First-principles data

polar orthorhombic (Pca21) Hf₀.₅Zr₀.₅O₂ with Sr on 6.25% of the cation sites and W on 6.25% of the cation sites, stress-free, Hf₁₄Zr₁₄Sr₂W₂O₆₄ SQS supercell, one configuration by r²SCAN+rVV10 => W effective coordination number 6.1, mean bond length around W 1.964 Å, O effective coordination number 3.2, mean bond length around O 2.121 Å
monoclinic (P21/c) Hf0.5Zr0.5O2 with La on 6.25% of the cation sites and W on 3.12% of the cation sites, stress-free, one quasi-random Zr15Hf14La2WO64 cell by r²SCAN+rVV10 => W effective coordination number 5.9, mean bond length around W 1.956 Å, O effective coordination number 3.3, mean bond length around O 2.134 Å